First-principles data

Within PBE, wurtzite InSb ((0001) in-plane biaxial strain of -1.5%) is found to have a strain energy of 4.557 meV atom⁻¹ and an average in-plane normal stress (+ tensile, − compressive) of -1.321 GPa.
Within PBEsol, o-HfO₂ in Pca2₁, orthorhombic ((001) in-plane biaxial strain of +2%) (remark: doubtful) is found to have a strain energy of 12.11 meV atom⁻¹.
CaIn in Pm-3m (-1% uniaxial strain along [111]) was studied in PET-MAD-S 1.6 (machine-learned potential), where its strain energy equals 0.761 meV atom⁻¹ and its uniaxial stress (tension positive) equals -0.897 GPa.
Cd₂SSe in P3m1, trigonal ((0001) in-plane biaxial strain of -3.6%) was studied in PBE+D3(BJ), where its strain energy equals 20.67 meV atom⁻¹ and its average in-plane normal stress (+ tensile, − compressive) equals -3.112 GPa.